Simulation summary

r²SCAN run on Cd5Be3S7Te (Cm), -3% uniaxial strain along [010], other dimensions held finished: calculated Eg = 1.72 eV
HSEsol run on phosphorus pentaiodide (P4/nmm) finished: calculated Eg = 0.00 eV
rVV10 run on PbHg3STe3 (R3m) finished: calculated Eg = 0.00 eV
r2SCANh run on YLuCl2Br4 (C2), +1.5% biaxial (001) strain at constant perpendicular cell length finished: calculated Eg = 5.45 eV